Calculations on the reaction OH* + PhPO3H2 → C6H6O3P* + H2O (with further changes of bonds; PhPO3H2 = phenylphosphonic acid) on a-HfO2 (6.7 OH/nm²) (cell footprint 1.19 nm², gas pressure set to 10 Pa) with transition-state theory on ωB97M-V//r2SCAN+rVV10 (remark: r2SCAN+rVV10 missed its lab check on sticking probabilities; one patch of a glass that a learned potential made; with estimated vibrations) yield an Ea(from adsorbed state, 250 °C) in the Arrhenius rate law of 0.15 eV, a log10 k_fwd (k_fwd in s⁻¹, adsorbed reactant) at 250 °C of 11.0, a log10 of the reverse rate constant in s⁻¹ at 250 °C of 12.8 and a log10 of the fraction of impinging molecules that react at 250 °C of 0.0.
With transition-state theory on r2SCAN+rVV10, we obtain for the reaction C2H3O2* + H2 → AcOH + H* at a full inhibitor layer of acetic acid (bound by AcOH + OH* → C2H3O2* + H2O; 3.9 per nm²) on a-Ta2O5 (4.7 OH/nm²) (cell footprint 1.27 nm², gas pressure set to 10 Pa) (remark: this method missed its lab check on layers' densities and losses; one patch of a glass that a learned potential made; the reference surface relaxed to a lower form; the slab has a lower form) an Ea(from adsorbed state, 250 °C) in the Arrhenius rate law of 0.78 eV, a log10 of the forward prefactor in s⁻¹ at 250 °C, with the adsorbed state as the initial state of 9.8, a log10 k_fwd (k_fwd in s⁻¹, adsorbed reactant) at 250 °C of 2.3, an Arrhenius activation energy for desorption of the gaseous product at 250 °C of 1.16 eV, a log10 A (s⁻¹) for desorption of the gaseous product at 250 °C of 17.9 and a lg(k_des/s⁻¹) for gaseous product desorption, T = 250 °C of 6.7.
Calculations on the reaction [C6H5N]H* + Mo(NtBu)2(NMe2)2 → [C6H5N]Mo(NtBu)2(NMe2)* + HNMe2 (Mo(NtBu)2(NMe2)2 = bis(tert-butylimido)bis(dimethylamido)molybdenum) at a full inhibitor layer of aniline (bound by aniline → C6H6N* + ½ H2; 4.5 per nm²), less one molecule per cell, on clean (100) surface of TiN (cell footprint 1.78 nm², gas pressure set to 10 Pa) with transition-state theory on optB88-vdW//r2SCAN+rVV10 (remark: not checked against measurements; an unconfirmed saddle; with estimated vibrations) yield an Ea(from adsorbed state, 250 °C) in the Arrhenius rate law of 1.42 eV, a log10 k_fwd (k_fwd in s⁻¹, adsorbed reactant) at 250 °C of -5.1 and a log10 of the fraction of impinging molecules that react at 250 °C of -19.8.
With transition-state theory on r2SCAN+rVV10, we obtain for the reaction C4H12NSi* + H2 → C4H13NSi + H* at a full inhibitor layer of bis(dimethylamino)dimethylsilane (bound by SiMe2(NMe2)2 + H* → SiC4H12N* + C2H7N; 2.0 per nm²) on β-phase Si3N4(0001) covered by 6.0 OH and 6.0 NH per nm² (cell footprint 1.50 nm², gas pressure set to 10 Pa) (remark: this method missed its lab check on layers' densities and losses; the slab has a lower form) an Ea(from adsorbed state, 250 °C) in the Arrhenius rate law of 2.55 eV, a log10 of the forward prefactor in s⁻¹ at 250 °C, with the adsorbed state as the initial state of 8.8, a log10 k_fwd (k_fwd in s⁻¹, adsorbed reactant) at 250 °C of -15.7, a log10 of the reverse rate constant in s⁻¹ at 250 °C of -1.3, an Arrhenius activation energy for desorption of the gaseous product at 250 °C of 0.43 eV and a log10 A (s⁻¹) for desorption of the gaseous product at 250 °C of 16.7.
Calculations on the reaction O-H* + Hf(MeCp)2Me2 → O-Hf(MeCp)2Me* + CH4 (Hf(MeCp)2Me2 = dimethylbis(methylcyclopentadienyl)hafnium) on a-Al2O3 (7.2 OH/nm²) (cell footprint 2.22 nm², gas pressure set to 10 Pa) with transition-state theory on r2SCAN+rVV10 (remark: this method missed its lab check on sticking probabilities; includes a surface proton's move; one patch of a glass that a learned potential made; the slab has a lower form) yield an Ea(from adsorbed state, 250 °C) in the Arrhenius rate law of 0.20 eV, a log10 of the forward prefactor in s⁻¹ at 250 °C, with the adsorbed state as the initial state of 11.0 and a log10 k_fwd (k_fwd in s⁻¹, adsorbed reactant) at 250 °C of 9.1.
With transition-state theory on optB88-vdW//r2SCAN+rVV10, we obtain for the reaction OH* + PhCOOH → C7H5O2* + H2O (PhCOOH = benzoic acid) on methyl-terminated amorphous SiO2 with residual OH (2.8 Si-CH3 and 1.4 OH per nm²), a model of SiOCH (cell footprint 1.45 nm², gas pressure set to 10 Pa) (remark: r2SCAN+rVV10 missed its lab check on sticking probabilities; one patch of a glass that a learned potential made; the slab may have a lower form) an Ea(from adsorbed state, 250 °C) in the Arrhenius rate law of 1.08 eV, a log10 k_fwd (k_fwd in s⁻¹, adsorbed reactant) at 250 °C of 2.0, a log10 of the reverse rate constant in s⁻¹ at 250 °C of 3.5 and a log10 of the fraction of impinging molecules that react at 250 °C of -6.8.
Calculations on the reaction aniline → NHPh* + H* (by N-H scission, on the surface's metal atoms) on Mo(110) with a (2×1) overlayer of 0.5 ML O in threefold hollow sites (cell footprint 1.12 nm², gas pressure set to 10 Pa) with transition-state theory on optB88-vdW//r2SCAN+rVV10 (remark: r2SCAN+rVV10 missed its lab check on sticking probabilities) yield an Ea(from adsorbed state, 250 °C) in the Arrhenius rate law of 1.03 eV, a log10 k_fwd (k_fwd in s⁻¹, adsorbed reactant) at 250 °C of 2.8, a log10 of the reverse rate constant in s⁻¹ at 250 °C of 0.2 and a log10 of the fraction of impinging molecules that react at 250 °C of -3.3.
Calculations on the reaction O-H* + Ru(EtCp)2 → O-Ru(EtCp)* + EtCpH (Ru(EtCp)2 = bis(ethylcyclopentadienyl)ruthenium) at a full inhibitor layer of acetic acid (bound by AcOH + OH* → C2H3O2* + H2O; 4.1 per nm²), less one molecule per cell, on a-TiO2 (4.1 OH/nm²) (cell footprint 1.46 nm², gas pressure set to 10 Pa) with transition-state theory on HSE06-D3(BJ)//r2SCAN+rVV10 (remark: not checked against measurements; an unconfirmed saddle; one patch of a glass that a learned potential made; with estimated vibrations) yield an Ea(from adsorbed state, 250 °C) in the Arrhenius rate law of 2.35 eV, a log10 k_fwd (k_fwd in s⁻¹, adsorbed reactant) at 250 °C of -9.9, a log10 of the reverse rate constant in s⁻¹ at 250 °C of 1.3 and a log10 of the fraction of impinging molecules that react at 250 °C of -17.5.
Calculations on the reaction Ru(EtCp)2 → C14H17Ru* + H* (by C-H scission; Ru(EtCp)2 = bis(ethylcyclopentadienyl)ruthenium) at a full inhibitor layer of bis(dimethylamino)dimethylsilane (bound by SiMe2(NMe2)2 → SiC6H17N2* + ½ H2; 1.9 per nm²), less one molecule per cell, on bare ruthenium(0001) (cell footprint 1.57 nm², gas pressure set to 10 Pa) with transition-state theory on rev-vdW-DF2//r2SCAN+rVV10 (remark: not checked against measurements; an unconfirmed saddle; with estimated vibrations) yield an Ea(from adsorbed state, 250 °C) in the Arrhenius rate law of 0.29 eV, a log10 k_fwd (k_fwd in s⁻¹, adsorbed reactant) at 250 °C of 10.1, a log10 of the reverse rate constant in s⁻¹ at 250 °C of 9.7 and a log10 of the fraction of impinging molecules that react at 250 °C of -0.2.
With transition-state theory on optB88-vdW//r2SCAN+rVV10, we obtain for the reaction O-H* + HfCl4 → O-HfCl3* + HCl at a full inhibitor layer of aniline (bound by aniline + OH* → C6H6N* + H2O; 2.7 per nm²), less one molecule per cell, on amorphous MoO3 slab with a surface OH density of 4.1 per nm², modeling the native oxide on molybdenum (cell footprint 1.46 nm², gas pressure set to 10 Pa) (remark: not checked against measurements; from a constrained structure, not a true saddle; one patch of a glass that a learned potential made; with estimated vibrations) an Ea(from adsorbed state, 250 °C) in the Arrhenius rate law of 0.51 eV, a log10 k_fwd (k_fwd in s⁻¹, adsorbed reactant) at 250 °C of 8.2 and a log10 of the fraction of impinging molecules that react at 250 °C of 0.0.
With transition-state theory on rev-vdW-DF2//r2SCAN+rVV10, we obtain for the reaction Hf(NMe2)4 → C8H23HfN4* + H* (by C-H scission; Hf(NMe2)4 = tetrakis(dimethylamido)hafnium) at a full inhibitor layer of pivalic acid (bound by tBuCOOH → C5H9O2* + ½ H2; 3.4 per nm²), less one molecule per cell, on bare copper(111) (cell footprint 1.48 nm², gas pressure set to 10 Pa) (remark: not checked against measurements; the inhibitors move aside, over an unknown barrier; with estimated vibrations) an Ea(from adsorbed state, 250 °C) in the Arrhenius rate law of 1.01 eV, a log10 k_fwd (k_fwd in s⁻¹, adsorbed reactant) at 250 °C of 3.3 and a log10 of the fraction of impinging molecules that react at 250 °C of -11.2.
With transition-state theory on r2SCAN+rVV10, we obtain for the reaction [C2H3O2]* + MoO2Cl2 → Cl* + [C2H3O2]MoO2Cl* at a full inhibitor layer of acetic acid (bound by AcOH → C2H3O2* + ½ H2; 7.4 per nm²), less one molecule per cell, on bare tungsten(110) (cell footprint 1.48 nm², gas pressure set to 10 Pa) (remark: not checked against measurements; from a constrained structure, not a true saddle; with estimated vibrations) an Ea(from adsorbed state, 400 °C) in the Arrhenius rate law of 1.54 eV, a log10 of the forward prefactor in s⁻¹ at 400 °C, with the adsorbed state as the initial state of 13.2, a log10 k_fwd (k_fwd in s⁻¹, adsorbed reactant) at 400 °C of 1.7, a log10 of the reverse rate constant in s⁻¹ at 400 °C of 11.1 and a log10 of the site-normalised forward rate (s⁻¹) at 400 °C, reverse step neglected of -1.1.
Calculations on the reaction Ge-H* + PCl3 → Ge-Cl* + PHCl2 on H/Ge(100)-(2×1) at one H per dimer atom (cell footprint 1.28 nm², gas pressure set to 10 Pa) with transition-state theory on optB88-vdW//r2SCAN+rVV10 (remark: r2SCAN+rVV10 missed its lab check on sticking probabilities) yield an Ea(from adsorbed state, 250 °C) in the Arrhenius rate law of 0.94 eV, a log10 k_fwd (k_fwd in s⁻¹, adsorbed reactant) at 250 °C of 3.7, a log10 of the reverse rate constant in s⁻¹ at 250 °C of -1.0 and a log10 of the fraction of impinging molecules that react at 250 °C of -9.6.
Calculations on the reaction OH* + BuSH → SBu* + H2O (BuSH = butanethiol) on hydroxylated rutile SnO2(110), with 4.7 terminal OH and 4.7 bridging OH per nm² (cell footprint 1.29 nm², gas pressure set to 10 Pa) with transition-state theory on r2SCAN+rVV10 (remark: this method missed its lab check on sticking probabilities; sensitive to the slab's thickness) yield an Ea(from adsorbed state, 250 °C) in the Arrhenius rate law of 1.23 eV, a log10 of the forward prefactor in s⁻¹ at 250 °C, with the adsorbed state as the initial state of 11.3, a log10 k_fwd (k_fwd in s⁻¹, adsorbed reactant) at 250 °C of -0.5, a log10 of the reverse rate constant in s⁻¹ at 250 °C of -0.5 and a log10 of the fraction of impinging molecules that react at 250 °C of -12.3.
With transition-state theory on r2SCAN+rVV10, we obtain for the reaction Ru(EtCp)2 → C14H17Ru* + H* (by C-H scission, and then H2O leaves to the gas; Ru(EtCp)2 = bis(ethylcyclopentadienyl)ruthenium) at a full inhibitor layer of bis(dimethylamino)dimethylsilane (bound by SiMe2(NMe2)2 + H* → SiC4H12N* + C2H7N; 1.4 per nm²) on Cu2O(100) with 5.6 bridging OH/nm² (model of native copper oxide) (cell footprint 1.43 nm², gas pressure set to 10 Pa) (remark: not checked against measurements; with estimated vibrations) an Ea(from adsorbed state, 250 °C) in the Arrhenius rate law of 1.45 eV, a log10 of the forward prefactor in s⁻¹ at 250 °C, with the adsorbed state as the initial state of 13.0, a log10 k_fwd (k_fwd in s⁻¹, adsorbed reactant) at 250 °C of -1.0, a log10 of the reverse rate constant in s⁻¹ at 250 °C of 10.4, an Arrhenius activation energy for desorption of the gaseous product at 250 °C of 0.62 eV and a log10 A (s⁻¹) for desorption of the gaseous product at 250 °C of 16.5.
Calculations on the reaction Mo(CO)6 → Mo(CO)5* + CO on hydroxylated monoclinic ZrO2(-111), with 4.5 bridging OH per nm² (1.33 nm² cell, gas at 10 Pa) with transition-state theory on ωB97M-V//r2SCAN+rVV10 (remark: r2SCAN+rVV10 missed its lab check on sticking probabilities) yield an Ea(from adsorbed state, 250 °C) in the Arrhenius rate law of 1.11 eV, a log10 k_fwd (k_fwd in s⁻¹, adsorbed reactant) at 250 °C of 1.9, a log10 of the reverse rate constant in s⁻¹ at 250 °C of 5.9 and a log10 of the fraction of impinging molecules that react at 250 °C of -8.9.
With transition-state theory on rev-vdW-DF2//r2SCAN+rVV10, we obtain for the reaction MoCl5 → MoCl4* + Cl* at a full inhibitor layer of 3-hexyne (bound by hexyne → C6H9* + ½ H2; 3.4 per nm²) on bare Co(0001) (1.47 nm² cell, gas at 10 Pa) (remark: not checked against measurements; each molecule is taken to wait as the bound ion; from a constrained structure, not a true saddle; the adsorbed precursor is ionized, so this holds only at about one per cell; with estimated vibrations) an Ea(from adsorbed state, 400 °C) in the Arrhenius rate law of 0.52 eV, a log10 k_fwd (k_fwd in s⁻¹, adsorbed reactant) at 400 °C of 8.3 and a log10 of the site-normalised forward rate (s⁻¹) at 400 °C, reverse step neglected of 4.0.
With transition-state theory on rev-vdW-DF2//r2SCAN+rVV10, we obtain for the reaction Ru(C6H6)(chd) → C12H13Ru* + H* (by C-H scission; Ru(C6H6)(chd) = (benzene)(1,3-cyclohexadiene)ruthenium) on bare platinum(111) (cell footprint 1.07 nm², gas pressure set to 10 Pa) (remark: this method missed its lab check on sticking probabilities; a lower, reacted state exists; its electronic state is in doubt; the saddle may be that of another motion) an Ea(from adsorbed state, 250 °C) in the Arrhenius rate law of 0.51 eV, a log10 k_fwd (k_fwd in s⁻¹, adsorbed reactant) at 250 °C of 7.7, a log10 of the reverse rate constant in s⁻¹ at 250 °C of -3.6 and a log10 of the fraction of impinging molecules that react at 250 °C of 0.0.
Calculations on the reaction [C2H3O2]* + Ru(tmm)(CO)3 → [C2H3O2]Ru(tmm)(CO)2* + CO (Ru(tmm)(CO)3 = tricarbonyl(trimethylenemethane)ruthenium) at a full inhibitor layer of acetic acid (bound by AcOH + OH* → C2H3O2* + H2O; 5.7 per nm²) on wurtzite CoO(0001) with 5.7 bridging OH per nm² (a model of cobalt's native oxide) (1.40 nm² cell, gas at 10 Pa) with transition-state theory on r2SCAN+rVV10 (remark: not checked against measurements; an unconfirmed saddle; with estimated vibrations) yield an Ea(from adsorbed state, 250 °C) in the Arrhenius rate law of 2.17 eV, a log10 of the forward prefactor in s⁻¹ at 250 °C, with the adsorbed state as the initial state of 13.0, a log10 k_fwd (k_fwd in s⁻¹, adsorbed reactant) at 250 °C of -7.9, a log10 of the reverse rate constant in s⁻¹ at 250 °C of 7.2 and a log10 of the fraction of impinging molecules that react at 250 °C of -22.5.
Calculations on the reaction GeH4 → GeH3* + H* on clean Si(100)-p(2×2) with buckled dimers (cell footprint 1.18 nm², gas pressure set to 10 Pa) with transition-state theory on HSE06-D3(BJ)//r2SCAN+rVV10 (remark: r2SCAN+rVV10 missed its lab check on sticking probabilities; a lower path may exist) yield an Ea(from adsorbed state, 250 °C) in the Arrhenius rate law of 0.38 eV, a log10 k_fwd (k_fwd in s⁻¹, adsorbed reactant) at 250 °C of 8.7, a log10 of the reverse rate constant in s⁻¹ at 250 °C of -8.3 and a log10 of the fraction of impinging molecules that react at 250 °C of -1.2.